First-principles data

r²SCAN predicts that the (001) surface of CaThSi2 (C2/c) has a surface energy γ of 0.9 J m-2.
r²SCAN predicts that the (010) surface of Rb2BeZnP2 (Pmma) has a surface energy γ of 0.4 J m-2.